Computed values

AsInSe$_3$ (space group Pmn2$_1$, orthorhombic); r2SCAN+rVV10; magnetic moment 0.00 μB/atom
Al$_2$O$_5$V (space group Cmcm, orthorhombic); r2SCAN+U (remark: the magnetic order is undecided); magnetic moment 0.12 μB/atom